DFT results

Task: estimate the r²SCAN+D3(BJ)-ATM+SOC result for TaW2Mo (space group Immm).
Answer: energy of formation -0.12 eV per atom

Task: estimate the GAM result for KBe4As3 (space group P4/mmm).
Answer: energy of formation 0.25 eV per atom

Q: What does GGA-PBEsol give for ordered InSb0.75P0.25 (space group Cm)?
A: The energy of formation is -0.06 eV per atom.

Q: What does SCAN+rVV10 give for ordered Cd0.5Mg0.5S0.75Se0.25 (space group R3m)?
A: The energy of formation is -1.17 eV per atom.

Task: estimate the HSE result for calcium nickel nitride (CaNiN) (space group P42/mmc).
Answer: energy of formation -0.58 eV per atom

Q: What does PET-MAD-S 1.6 (machine-learned potential) give for Hf2Ti2CN3 (space group Pmmm)?
A: The energy of formation is -1.76 eV per atom.

Q: What does r²SCAN give for MnZrO3 (space group R-3)?
A: The energy of formation is -2.96 eV per atom.

Q: What does rSCAN give for GeSi3C3Sn (space group Pm) (remark: doubtful: it includes the strain energy of another functional's geometry)?
A: The energy of formation is 0.24 eV per atom.